Computed values

formula  symmetry  system  theory  remark  maximum zone-center phonon frequency (no LO-TO splitting) [1/cm]
HfTa3C4  No. 221  at 2.5 gigapascals  GGA-PBE  without LO-TO splitting  664
CaAl2ZrO6  No. 155  -  rigid-ion Morse (force field)  without LO-TO splitting  931